Computed values

Within MACE-MPA-0 (machine-learned potential), AgYSe₂ in P3m1, No. 156 is found to have a volume of 27.1 Å³ per atom. Within HSE03, SnRh₂Ca₂SiN₂ in P2₁/m, No. 11 is found to have a volume of 17.5 Å³ per atom. Within MACE-MPA-0 (machine-learned potential), Al₅AgTi in Cm, No. 8 is found to have a volume of 16.6 Å³ per atom. Within DFT-PBEsol, Fe₂Mn in Fmmm, No. 69 is found to have a volume of 10.7 Å³ per atom. NiSiO3 in C2/c was studied in DFT-PBEsol, where its volume equals 10.6 Å³ per atom. Within SevenNet-0 (machine-learned potential), BaSb₂Ga₂O₇ in R32, No. 155 is found to have a volume of 18.7 Å³ per atom. HfTiNi2Si2 in Cm was studied in DFT-PBEsol, where its volume equals 14.8 Å³ per atom. Within DFT-PBEsol, CdZnBa₄As₂Sb₂ in Cm, No. 8 is found to have a volume of 33.1 Å³ per atom.